| Compound | Method | Remark | Result |
|---|---|---|---|
| Y2GeO5(10-1)/SrNiF6(10-10) | r²SCAN+rVV10 with HSE06 band edges | - | hole barrier from Y2GeO5 into SrNiF6 2.46 eV; electron barrier from SrNiF6 into Y2GeO5 4.49 eV |
| InSb(100)/InGaSb2(001) [zincblende (100)], coincidence cell 4 | r²SCAN+rVV10 with dielectric-dependent hybrid r²SCAN band edges | not checked against measurements | hole barrier from InSb into InGaSb2 -0.10 eV; electron barrier from InGaSb2 into InSb -0.09 eV |
| Bi2O3(11-1)/MgBr2(0001) | r²SCAN+rVV10 with HSE06 band edges | - | hole barrier from Bi2O3 into MgBr2 2.25 eV |
| GaSb(110)/cubic CdSe(110) | r²SCAN+rVV10 with HSE06 band edges | - | hole barrier from GaSb into CdSe 1.42 eV; electron barrier from CdSe into GaSb 0.65 eV |
| BaCu4S3(010)/Sr2TiO4(001) | r²SCAN+rVV10 with HSE06 band edges | - | hole barrier from BaCu4S3 into Sr2TiO4 2.02 eV; electron barrier from Sr2TiO4 into BaCu4S3 -0.65 eV |
| CuAlTe2(001)/CdZnTe2(001) [zincblende (100)] | HSE | not checked against measurements | hole barrier from CuAlTe2 into CdZnTe2 0.36 eV; electron barrier from CdZnTe2 into CuAlTe2 0.94 eV |
| Nb2O5(111)/hexagonal CdS(11-20) | r²SCAN+rVV10 with HSE06 band edges | - | hole barrier from Nb2O5 into CdS -1.43 eV; electron barrier from CdS into Nb2O5 0.48 eV |
| cubic PbTiO3(110)/trigonal Si3N4(10-10) | r²SCAN+rVV10 with HSE06 band edges | - | hole barrier from PbTiO3 into Si3N4 -0.68 eV; electron barrier from Si3N4 into PbTiO3 -4.11 eV |
| AlInAs2(100) [zincblende (110)]/RbLuSe2(10-14) | r²SCAN+rVV10 with HSE06 band edges | - | hole barrier from AlInAs2 into RbLuSe2 0.50 eV; electron barrier from RbLuSe2 into AlInAs2 -0.75 eV |
| LuNiSb(110)/YScO3(100) | r²SCAN+rVV10 with HSE06 band edges | - | hole barrier from LuNiSb into YScO3 3.89 eV; electron barrier from YScO3 into LuNiSb -2.06 eV |
| polar orthorhombic ZrO2(110)/NbRuSb(110) | r²SCAN+rVV10 with HSE06 band edges | - | hole barrier from ZrO2 into NbRuSb -3.76 eV; electron barrier from NbRuSb into ZrO2 0.75 eV |
| F-43m ZnSe(100) on P-4m2 InGaAs2(001) [zincblende (100)], fit 3 | HSE | not checked against measurements | hole barrier from ZnSe into InGaAs2 -0.60 eV; electron barrier from InGaAs2 into ZnSe 1.15 eV |
| Sb2S3(101)/Ga2Te5(101) | r²SCAN+rVV10 with HSE06 band edges | - | hole barrier from Sb2S3 into Ga2Te5 -1.04 eV; electron barrier from Ga2Te5 into Sb2S3 -0.75 eV |
| Si(100)/ZnSiAs2(100), coincidence cell 2 | HSE | this method missed its lab check | hole barrier from Si into ZnSiAs2 -0.33 eV; electron barrier from ZnSiAs2 into Si -0.90 eV |
| AlInP2(112) [zincblende (110)]/CdSnP2(110), coincidence cell 3 | r²SCAN+rVV10 with dielectric-dependent hybrid r²SCAN band edges | not checked against measurements | hole barrier from AlInP2 into CdSnP2 -0.42 eV; electron barrier from CdSnP2 into AlInP2 0.67 eV |
| AlInAs2(100) [zincblende (110)]/rhombohedral InSe(0001) | r²SCAN+rVV10 with HSE06 band edges | - | hole barrier from AlInAs2 into InSe 0.46 eV; electron barrier from InSe into AlInAs2 0.73 eV |